- rhombohedral Sc8As3PSe4 (space group #166), sulfur substitutional on selenium (site 1 of 2), 1 in 8: GGA-PBEsol density of states within about 0.4 eV of the Fermi energy 0.395 states/eV per atom